DFT results

Task: estimate the BEEF-vdW result for tetragonal Ca2RhAgN (P4/mmm).
Answer: elastic constant C33 260.4 GPa, elastic constant C44 28.36 GPa, VRH Poisson's ratio 0.266, aggregate compressional wave velocity VP 4.805 km s⁻¹, aggregate shear-wave velocity VS 2.712 km s⁻¹ and Debye temperature from elastic constants 330.8 K

Task: estimate the PBEsol result for a neutral Pt-on-Al antisite in Pt2CuAl (P4/mmm) (32-atom cell, from the pure elements).
Answer: E_f 2.78 eV

Task: estimate the WC result for a neutral As antisite on the Co site in orthorhombic CoAsS (Pmn2_1) (supercell of 24 atoms).
Answer: density of states within about 0.4 eV of the Fermi energy 0.314 states/eV per atom

Task: estimate the DD-r²SCANH result for Zn substituting for In (next to 1 Cl and 5 I) in In4ClI3 (Cmmm) (1 in 16) (remark: doubtful: the cells may differ in a second way, such as a distortion that only some of them made, so their differences needn't come from the stated change).
Answer: calculated largest energy gap near the Fermi level 1.330 eV and calculated E_gap (HOMO-LUMO) 1.330 eV

Q: What does PBEsol give for a (110)-oriented tetragonal Y3Co2Ni surface (P4/mmm) (film 9.4 angstroms in thickness)?
A: The density of states within about 0.2 eV of the Fermi energy is 0.906 states/eV per atom, the DOS spin polarization near EF is -13.68 % and the maximum local spin moment is 0.289 μB.

Task: estimate the SCAN+rVV10 result for tetragonal GaAl4As4Sb (I-4m2) (remark: doubtful: it includes the strain energy of another functional's geometry).
Answer: enthalpy of formation -0.43 eV per atom

Q: What does optPBE-vdW give for MgHf4Zn5 (P4/mmm)?
A: The density of states within about 0.2 eV of the Fermi energy is 0.457 states/eV per atom.

Q: What does r²SCAN+rVV10 give for a sheet of CoFCl (P21/m) (1 layer) (remark: doubtful)?
A: The average electron effective mass is 7.05 m_e.

Q: What does r²SCAN give for P substituting for S (site 3 of 3) in SrAg2GeS3Se (P1) (1 in 12)?
A: The substitution energy E_sub is 1.58 eV.

Task: estimate the PET-OMat-S (machine-learned potential) result for monoclinic Sr4Al3In (Pm) (remark: doubtful: the cell and its end members may not have kept one structure).
Answer: energy of mixing ΔE_mix (reference states: SrAl and SrIn, both in space group R-3m) 16.49 meV atom⁻¹

Task: estimate the rVV10 result for tetragonal BaLaSb (I4/mmm).
Answer: density of states within about 0.4 eV of the Fermi energy 1.176 states/eV per atom

Q: What does r²SCAN give for the (110) surface of YbPtSb (F-43m) (4.6 Å film)?
A: The mean NN distance is 2.673 Å, the slab thickness d between the centres of the outermost atoms is 2.647 Å and the minimum distance between any two atoms is 2.659 Å.

Task: estimate the PBEsol result for a (11-20)-oriented trigonal In2Ga2N3As surface (P3m1) (film 8.9 angstroms in thickness) (remark: doubtful: the gap is so narrow that the bands may be crossed or inverted).
Answer: calculated minimum direct band gap 0.151 eV

Q: What does r²SCAN+rVV10 give for B20 PtAl (P2_13)?
A: The enthalpy of formation is -1.09 eV per atom.
Experimentally, PtAl (P213) has a formation enthalpy of -47.95 kcal/mol, or -1.04 eV/atom (298 K).

Q: What does LDA give for Sb substituting for Cd in CdSnZn2Te4 (I-4) (1 in 4) (remark: doubtful)?
A: The net spin magnetization integrated over the cell is 0.260 μB and the maximum local spin moment is 0.046 μB.

Task: estimate the HSE12s result for tetragonal Mg3ZnSe4 (I-42m).
Answer: volume 25.3 Å3/atom

Q: What does PET-OMat-S (machine-learned potential) give for orthorhombic Mg2MnGaN4 (Pmn2_1)?
A: The G_VRH is 54.73 GPa, the modulus of elasticity (Hill average) is 144.4 GPa, the VRH Poisson's ratio is 0.320, the aggregate compressional wave velocity VP is 7.219 km s⁻¹, the aggregate shear-wave velocity VS is 3.716 km s⁻¹ and the Debye temperature from elastic constants is 541.0 K.

Q: What does r²SCAN give for a (10-10)-oriented hexagonal BaY3Ru surface (P6_3/mmc) (film 6.7 angstroms in thickness)?
A: The density of states within about 0.2 eV of the Fermi energy is 1.329 states/eV per atom.

Q: What does r²SCAN give for a Fe substitutional on Ru in rhombohedral Sr3CoRuO6 (R-3c) (1/4 substitution)?
A: The substitution energy E_sub is -0.82 eV.

Q: What does LDA give for tetragonal Sr4Mg3 (I4/mmm)?
A: The density of states within about 0.2 eV of the Fermi energy is 0.809 states/eV per atom, the G_VRH is 11.11 GPa, the modulus of elasticity (Hill average) is 28.05 GPa, the elastic constant C11 is 29.07 GPa, the elastic constant C12 is 13.61 GPa and the elastic constant C13 is 16.24 GPa.

Q: What does PET-OMat-S (machine-learned potential) give for orthorhombic Pb8SeS5Te2 (Fmm2)?
A: The volume is 30.0 Å3/atom.

Task: estimate the PBEsol result for Mg2GeSe4 (I-42m) (remark: without LO-TO splitting).
Answer: top zone-centre optical mode 287 cm-1

Q: What does HSE06 give for monoclinic Y6P2As3Sb (C2/m)?
A: The volume is 24.8 Å3/atom.

Q: What does PBEsol give for a (110)-oriented tetragonal Ti5WCo4 surface (P4/mmm) (film 6.4 angstroms in thickness)?
A: The WF is 4.40 eV.

Task: estimate the r²SCAN result for monoclinic Ta2MoAlN2 (P2_1/m).
Answer: unit cell dimension a 5.952 Å, unit cell dimension b 3.102 Å and c-axis lattice parameter 7.955 Å

Q: What does r²SCAN give for the neutral Ga vacancy (site 2 of 2) in trigonal Zr8Ga4CN3 (P-3m1) (48-atom cell, chemical potentials of the pure elements)?
A: The E_f is 2.80 eV.

Task: estimate the HSEsol result for the (100) surface of Zr3Fe (Cmcm) (6.5 Å film) (remark: doubtful: it includes the strain energy of another functional's geometry).
Answer: surface energy γ 1.92 J m⁻²

Task: estimate the HSE06 result for a neutral Ag self-interstitial in tetragonal Sr2CaAg2 (P4/mbm) (30-atom cell, chemical potentials of the pure elements) (remark: doubtful: it includes the strain energy of another functional's geometry).
Answer: E_f 0.60 eV

Task: estimate the PBEsol result for the neutral Mg vacancy (13-fold site) in hexagonal Mg6In2Ga (P-62m) (supercell of 27 atoms).
Answer: density of states within about 0.4 eV of the Fermi energy 0.345 states/eV per atom

Task: estimate the r²SCAN result for a Rh substitutional on Ge in rutile GeO2 (P4_2/mnm) (1/16 substitution).
Answer: substitution energy E_sub 3.09 eV

Task: estimate the r²SCAN+SOC result for CsCuF3 (I4/mcm).
Answer: density of states within about 0.4 eV of the Fermi energy 0.222 states/eV per atom

Q: What does PBEsol give for the (001) surface of Ti3Nb2 (I4/mmm) (14.5 Å film)?
A: The WF is 3.45 eV.